Compound  Symmetry  Functional  Remark  Energy of formation [eV per atom]
C2Mo3N2Ti5  C2  PBEsol  -  -0.82
NbO4W  Cmmm  LAK  doubtful: it includes the strain energy of another functional's geometry  -2.41
NiRu2  Pnma  MACE-MPA-0 (machine-learned potential)  -  0.14
ClH4InNa2O4  P4/nmm  HSE06  -  -1.41
CuGaSTe  Cc  PET-MAD-S 1.6 (machine-learned potential)  -  -0.51
C3Ta2V2  R3m  PET-OMAD-S (machine-learned potential)  -  -0.54
PdNi3Au3In3  P3m1  revTPSS  doubtful: it includes the strain energy of another functional's geometry  -0.10
InK2  P6/mmm  LAK  -  -0.06